DFT results

Within HSE06, a bismuth dopant on an indium site in indium niobium oxide InNbO$_{4}$ (P2/c, #13) (1-in-4 replacement) is found to have a lattice constant a of 4.925 Å, a lattice constant b of 5.817 Å, a lattice constant c of 5.194 Å, a mean distance from the doped site to its 6 nearest neighbours of 2.316 Å and a change in volume per atom of 3.191 %.